Computed values

Crystal & Space group & Functional & D_calc [g/cm^3] & Formation energy ΔE_cp relative to the most competing phases [meV per atom] & Cohesive energy per atom [eV per atom] & Total density of states (TDOS) at E_F [per eV per atom] \\
\hline
BiLa2Mg & Fm-3m, no. 225 & DFT (r2SCAN) & 6.66 & 244 & 3.45 & 0.97 \\